Calculated properties

When Sr on Al's site in wurtzite AlN [P63mc] is calculated with HSE06 hybrid DFT, the nearest-neighbor Sr-N distance (charge state +2) is 2.28 Å, the off-center displacement of Sr (charge state +2) is 0.14 Å, the nearest-neighbor Sr-N distance (charge state +1) is 2.28 Å, the off-center displacement of Sr (charge state +1) is 0.16 Å, the nearest-neighbor Sr-N distance (charge state 0) is 2.27 Å and the off-center displacement of Sr (charge state 0) is 0.14 Å.